CoPdSn6 (R-3)
functional: rev-vdW-DF2
computed band gap: 0.0 eV

Cu3SbS4 (P-43m)
functional: HSE06 hybrid DFT
computed band gap: 0.0 eV
experiment: Cu3SbS4 (famatinite, I-42m): band gap = 0.74 eV (298 K)